Computed values

Compound & Space group & Case & Method & Remark & Result \\
\hline
bare Ru(0001) & - & tetrakis(tert-butoxo)hafnium adsorbed on a full inhibitor layer of acetylacetone (enol) (bound by Hacac → C5H7O2* + ½ H2; 2.5 per nm²), 1.57 nm² cell, gas at 10 Pa & transition-state theory on rev-vdW-DF2//r2SCAN+rVV10 & not checked against measurements; with estimated vibrations & common logarithm of the fraction of sites occupied by the intact molecule at equilibrium at 250 °C, disregarding reactions -8.4 \\
fluorinated monoclinic ZrO$_2$(001), with 7.5 bridging F per nm², after adsorbing 5.6 HF per nm² & - & lateral cell area of 1.07 nm² & r2SCAN+rVV10 & a rebuilt layer, which a real surface needn't reach & mean net atomic charge (Bader) before modification, surface Zr that gains 1 added F neighbours 2.70 e; Q$_{Bader}$ (mean, after modification) of surface Zr bonded to 1 added F 2.78 e; average length of intact back bonds to F and O before modification, for surface Zr that bonds to 1 added F 2.123 Å; average bond length d$_{avg}$ of unbroken back bonds to F and O (modified surface, surface Zr bonded to 1 added F) 2.158 Å \\
non-crystalline In–Ga–Zn oxide with [In]:[Ga]:[Zn] = 5:1:3 & - & In atom (bonded to 5 O; 4.00 Å from the defect) at interstitial H (charge -1; as H on metal; nearest metals In at 2.0 Å, In at 2.0 Å, Zn at 2.4 Å, Zn at 2.8 Å and In at 3.6 Å) & DFT-r2SCAN & not checked against measurements; a learned potential made the glass; usually not the lowest form at this charge; without the cell's charged background, about 0.2 eV higher per unit of positive charge; with the core hole its sign may differ & ΔE$_B$(In 1s, initial state) with respect to the pristine-film In average -0.33 eV; initial-state In 1s core-level binding energy shift relative to the same atom in the defect-free structure 0.08 eV \\
non-crystalline In–Ga–Zn oxide with [In]:[Ga]:[Zn] = 1:1:4 & - & metal with a share of the trapped electrons at an O vacancy (charge 0) & DFT-r2SCAN & such values missed their lab check, which had only other elements; a learned potential made the glass; some sites may ionize in a larger cell & mean magnitude of the ¹¹⁵In quadrupolar coupling constant C_Q over 6 sites where that atom is In 222 MHz; lower end of the range of ¹¹⁵In C_Q magnitudes at 6 indium sites 104 MHz; highest absolute value of C_Q(¹¹⁵In) across 6 sites occupied by indium 367 MHz; standard deviation (1σ) of the magnitude of the ¹¹⁵In quadrupolar coupling constant C_Q over 6 In sites 99 MHz \\
gaseous Ni(CO)3(PF3)⁻ & - & doublet, anion of: tricarbonyl(trifluorophosphine)nickel & ωB97X-D3(BJ) & - & q$_{Hirshfeld}$(Ni) -0.15 e; Hirshfeld partial charge on each coordinated CO -0.11 e; sum of Hirshfeld atomic charges over the PF₃ ligand -0.56 e; Hirshfeld ρ$_s$(Ni) 0.03; Hirshfeld spin population per carbonyl ligand 0.04; Hirshfeld spin population on the trifluorophosphine ligand 0.85 \\
Fe interstitial inside the layer of free-standing monolayer 2H-MoSe$_2$ & - & - & DFT-HSE06 & - & preferred charge state when the Fermi level lies at the middle of the band gap 1 e; most positive thermodynamically stable charge 1 e; lowest stable charge state -1 e \\
OH-terminated amorphous Al$_2$O$_3$ (7.2 OH nm⁻²) & - & full inhibitor layer of octylphosphonic acid (bound by OctPO3H2 → OctPO3H2*), 1.11 nm² surface unit cell, packing density 4.5 molecules/nm² & transition-state theory on optB88-vdW//r2SCAN+rVV10 & r2SCAN+rVV10 missed its lab check on layers' densities and losses; one patch of a glass that a learned potential made; some protons have moved; the slab has a lower form & log10 of the rate coefficient for molecular desorption in s⁻¹ at 150 °C -5.6; log10 of the rate coefficient for molecular desorption in s⁻¹ at 250 °C -0.2; log10 of the rate coefficient for molecular desorption in s⁻¹ at 350 °C 3.5; log10 of the rate coefficient for molecular desorption in s⁻¹ at 450 °C 6.1 \\
H interstitial in amorphous In-Ga-Zn-O (In:Ga:Zn = 1:1:2) & - & average over samples & HISS + transition-state theory with r2SCAN prefactors & a learned potential made the glass; the activation energy is too high, to judge by measurements & log₁₀(D / cm² s⁻¹) at 100 °C for E$_F$ = E$_{CBM}$, including trapping at q = -1 -19.0; log₁₀(D / cm² s⁻¹) at 200 °C for E$_F$ = E$_{CBM}$, including trapping at q = -1 -15.3; log₁₀(D / cm² s⁻¹) at 300 °C for E$_F$ = E$_{CBM}$, including trapping at q = -1 -12.9; log₁₀(D / cm² s⁻¹) at 400 °C for E$_F$ = E$_{CBM}$, including trapping at q = -1 -11.2 \\
gas-phase dissociation ZnEtPh → ZnPh + C2H5 & - & - & PBE0-D3(BJ)//ωB97X-D3(BJ) & not checked against measurements & energy required to break the bond at T = 0 K 2.74 eV \\
unsupported (111) nanosheet comprising 8 cationic layers of orthorhombic Pca21-Hf$_{0.5}$Zr$_{0.5}$O$_2$ & - & P ∥ c, alt. Hf/Zr planes, O swapped for 2 F on both sides, 4× per side per 45 Å² & r2SCAN+rVV10 & not checked against measurements; the k-mesh can miss a band edge & ionization potential E$_{vac}$ − E$_{VBM}$ at the positively polarized surface 7.32 eV; ionization energy of the negative polar surface 10.14 eV; electron affinity χ of the positively poled surface 4.41 eV; χ (P⁻ surface) 7.23 eV; theoretical band gap (counting any surface states) 2.9 eV \\
Mo (110), bare & - & tetrakis(dimethylamido)hafnium adsorbed on a full inhibitor layer of trimethoxy(propyl)silane (bound by Si(nPr)(OMe)3 → SiC5H13O2* + CH2O* + ½ H2; 2.0 per nm²), lateral cell area 1.54 nm², under 10 Pa of gas & transition-state theory on optB88-vdW//r2SCAN+rVV10 & not checked against measurements; with estimated vibrations & common logarithm of the fraction of sites occupied by the intact molecule at equilibrium at 250 °C, disregarding reactions -6.7 \\
monoclinic HfO2 & P21/c & interstitial Mo, net spin 1 μB at charge +5 and 2 μB at charge +4 & HISS & the spin is unsure; an unsure charge correction; such values missed their lab check & FWHM at 0 K of the luminescence from electron capture by a centre of charge +5 0.56 eV \\
low-density amorphous structure of InGaZnO$_4$ at 4.75 grams per cubic centimetre & - & In atom (bonded to 5 O; 2.51 Å from the defect) at interstitial H (charge -1; as a hydroxyl; nearest metals Ga at 2.4 Å, In at 2.5 Å, Zn at 2.7 Å, In at 2.9 Å and In at 3.0 Å) & DFT-r2SCAN & not checked against measurements; a learned potential made the glass; metals trap two of the electrons, and in HSE06 such forms are almost never as stable as charge +1; without the cell's charged background, about 0.2 eV higher per unit of positive charge; with the core hole its sign may differ & ΔE$_B$(In 1s, initial state) with respect to the pristine-film In average -0.21 eV; initial-state In 1s core-level binding energy shift relative to the same atom in the defect-free structure 0.14 eV \\
methyl-terminated amorphous SiO$_2$ with residual OH (2.8 Si-CH$_3$ and 1.4 OH per nm²), a model of SiOCH & - & reaction [C2H3O2]* + Ru(EtCp)2 → EtCp* + [C2H3O2]Ru(EtCp) (Ru(EtCp)2 = bis(ethylcyclopentadienyl)ruthenium) at a full inhibitor layer of acetic acid (bound by AcOH + OH* → C2H3O2* + H2O; 0.7 per nm²), lateral cell area 1.45 nm², under 10 Pa of gas & transition-state theory on HSE06-D3(BJ)//r2SCAN+rVV10 & not checked against measurements; a higher saddle may lie on the way; from a constrained structure, not a true saddle; one patch of a glass that a learned potential made; the slab may have a lower form; with estimated vibrations & log10(r$_{net}$ / s⁻¹) per site at 150 °C, competing reactions neglected -31.2; log10(r$_{net}$ / s⁻¹) per site at 250 °C, competing reactions neglected -25.5; log10(r$_{net}$ / s⁻¹) per site at 350 °C, competing reactions neglected -21.6 \\
SiH4 adsorbed on Si-terminated CoSi2(111) precovered with 6.3 CH2CHCH2 per nm² & - & 1.12 nm² cell & RPBE//rev-vdW-DF2 & the same calculation in rev-vdW-DF2 missed its lab check on clean surfaces; the surface itself rearranges; the search may have missed a lower arrangement of the layer & binding energy to the surface (negative if bound) 0.11 eV; E$_{ads}$ − E$_{ads}$(clean surface), positive if weaker 0.02 eV \\
CH$_3$CH$_2$CH$_3$ adsorption on Si-terminated MnP-type RhSi(011), axes ordered b < a < c & - & - & rev-vdW-DF2 & this method missed its lab check & binding energy to the surface (negative if bound) -0.36 eV; formation energy relative to CH$_4$(g) and H$_2$(g) 0.97 eV \\
short-circuited Ru(0001)/Hf$_{0.5}$Zr$_{0.5}$O$_2$(111)/Ru(0001) capacitor with a polar Pca2_1 film & - & 6 cation planes thick, ordered alloy, hcp Ru strained to fit the film, abrupt single-domain model, polarization counted from cubic fluorite, with 1/4 O removed for each outermost cation at its top interface, polarized toward the top interface & TASK on r2SCAN+rVV10 geometries & not checked against measurements & electron barrier shift ΔΦ$_e$ at the upper interface (nonstoichiometric minus stoichiometric) -0.18 eV \\
H/Si(110) (1 H on each first-layer Si) & - & reaction Si-H* + SiHCl3 → Si-Cl* + SiH2Cl2, lateral cell area: 1.25 nm² & r2SCAN+rVV10 & not checked against measurements & ΔE$_{rxn}$ (separated reactants → adsorbed products) -0.23 eV; overall reaction energy, separated reactants to separated products 0.04 eV; E$_{des}$ of the gaseous product 0.27 eV \\
CH$_2$C(OH)CHCO(ads) → CH$_2$C(O)CHCO(ads) + H(ads) on the Ni(111) surface & - & - & r2SCAN+rVV10//rev-vdW-DF2 & the same calculation in rev-vdW-DF2 missed its lab check & activation energy (E$_a$) relative to the adsorbed reactant state 0.63 eV; transition-state level on the energy profile, with the gas-phase reactant as zero -2.15 eV \\
clean AlN(10$\bar{1}$0) surface & - & Hf atom (bonded to 4 Cl, and to 2 N of the surface) of intact adsorbed HfCl4, adsorbed at a surface density of 1.08 × 10¹⁴ per cm² & HSE06 ΔSCF on r2SCAN+rVV10 geometries & its lab check passed, but had no case like this; its calibration, in a metal, may not carry over; less sure, as electrons probably drifted into a level that the hole pulls down; less sure for a transition metal in a compound & Hf 4f7/2 binding energy (referenced to the vacuum level of the adsorbate-free surface, calibrated to one measured line) 22.36 eV \\
non-crystalline In–Ga–Zn oxide with [In]:[Ga]:[Zn] = 5:1:6 & - & Zn atom (bonded to 5 O; 3.42 Å from the defect) at an O vacancy (charge 0; the missing O was bonded to 2 In and 2 Zn; nearest metals Zn at 2.1 Å, In at 2.3 Å, Zn at 2.3 Å, In at 2.5 Å and Zn at 2.9 Å) & DFT-r2SCAN & such values missed their lab check; a learned potential made the glass; it may ionize in a larger cell & QCC C_Q for Zn-67 -18.0 MHz; quadrupolar asymmetry 0.27 \\
monoclinic Hf$_{0.5}$Zr$_{0.5}$O$_2$ of space group P21/c doped with Al at a 3.12% cation-site fraction and F at a 1.56% anion-site fraction & - & 0 GPa, Zr$_{16}$Hf$_{15}$AlO$_{63}$F quasirandom supercell, single configuration & r2SCAN+rVV10 & - & average Born effective charge of Al 3.41 e; average Born effective charge of Hf 5.15 e; average Born effective charge of Zr 5.23 e; average Born effective charge of O -2.59 e; average Born effective charge of F -1.49 e \\
elementary step *H$_2$O + *O → 2 *OH over Cu(111) & - & - & harmonic transition-state theory on RPBE//rev-vdW-DF2 & - & log10 of the site-normalized backward rate constant in s⁻¹ at unit coverages, 300 °C 10.7 \\
the reaction HN(CH3)2* → CH3NHCH2* + H* on Rh(111) & - & - & rev-vdW-DF2 & - & C-H separation at the saddle point for the dissociating bond 1.46 Å; magnitude of the imaginary vibrational wavenumber at the saddle point, slab kept rigid 954 1/cm; net adsorbate charge at the transition state from Bader analysis 0.13 e; ΔZPE‡ (forward) -0.16 eV \\
formation of [Ru(C$_3$H$_4$N$_2$)(H$_2$O)$_5$]³⁺ from [Ru(H$_2$O)$_6$]³⁺ and C$_3$H$_4$N$_2$ in water with loss of H$_2$O & - & ligand, in any protonation state: pyrazole & r2SCAN-D4/SMD//B3LYP-D4 with 12 explicit outer waters & the same calculation in ωB97M-V/SMD missed its lab check; the method's mean absolute error on like measurements is 1.9 log units & log10 of the complex formation constant at 25 °C 7.8 \\
amorphous In-Ga-Zn oxide (In:Ga:Zn = 2:1:1) & - & O atom (bonded to 2 In and 1 Ga; 3.05 Å from the defect) at an O vacancy holding one H (charge +1; as H on metal; the missing O was bonded to 1 In, 1 Ga and 1 Zn; nearest metals Ga at 1.7 Å, Zn at 2.1 Å, In at 2.1 Å, In at 3.6 Å and In at 3.8 Å) & LAK on r2SCAN geometries & such values missed their lab check; a learned potential made the glass & ¹⁷O NMR quadrupolar coupling parameter C_Q 4.94 MHz \\
gaseous Si(iPr)F & - & name: fluoro(isopropyl)silicon & ωB97M-V//ωB97X-D3(BJ) & not checked against measurements & electron affinity (adiabatic) 0.42 eV \\
W_Si at the (114)[1$\bar{1}$0] symmetric tilt grain boundary in C11b WSi$_2$ & - & one antisite atom per 0.82 nm² & DFT-PBEsol & not checked against measurements; the fracture surfaces are metastable & change in interfacial cohesion per antisite atom from the Rice-Wang thermodynamic model (negative = embrittling), antisite atom relaxed to its most stable site on either fracture surface 0.13 eV \\
one As atom filling a single Si vacancy 4.9 Å beneath the Ni/Si-terminated (111) facet of NiSi & - & shortest axis b, longest axis c & rev-vdW-DF2 & this method missed its lab check on pure metals & ΔE for host + AsH$_3$(g) → host with As in place of one Si + 3/2 H$_2$(g) + Si(s) -0.14 eV \\
Al(CH$_3$)$_2$ClI(a) + Cu(a) → Al(CH$_3$)ClI(a) + Cu(CH$_3$)(a) on θ-CuAl$_2$(001) (Al-terminated) & - & - & harmonic transition-state theory on optB88-vdW//rev-vdW-DF2 & the same calculation in rev-vdW-DF2 missed its lab check on barriers; the surface itself rearranges; the path may rise further; only an estimate, as no saddle converged & log10 k$_{fwd}$ (s⁻¹ per site, unit coverages) at 200 °C 6.8; log10 k$_{fwd}$ (s⁻¹ per site, unit coverages) at 300 °C 7.8; log10 k$_{fwd}$ (s⁻¹ per site, unit coverages) at 400 °C 8.4 \\
gaseous Ga2Cl4H2 in the saturated vapor over solid Ga2Cl4H2 & - & molecular crystal, sp. gr. C2/c, Z(primitive) = 2 & rev-vdW-DF2 & this method missed its lab check on differences between like compounds; melting and decomposition are ignored; a very soft mode may overstate the entropy and pressure; this functional's sublimation energies depend on the pseudopotentials & amount fraction at the temperature at which the equilibrium vapour pressure is 1 Torr 1 \\
zincblende indium arsenide & - & Au interstitial & r2SCAN+rVV10 with HSE06 band edges & a lower state may be missing; this method missed its lab check & highest stable defect charge state 1 e; minimum stable charge state 0.00 e \\